amorphous InGaZnO4 cooled from the melt at 3 K/ps, O atom (bonded to 1 In, 1 Ga and 1 Zn; 2.83 Å from the defect) at interstitial H (charge +1; as a hydroxyl; nearest metals Zn at 2.4 Å, Zn at 2.5 Å, In at 2.6 Å, Ga at 2.9 Å and In at 3.0 Å) | r2SCAN meta-GGA (remark: such values missed their lab check; a learned potential made the glass; includes a lasting rearrangement of the glass) | ¹⁷O NMR quadrupolar coupling parameter C_Q -4.85 MHz | asymmetry parameter of the nuclear quadrupole interaction 0.78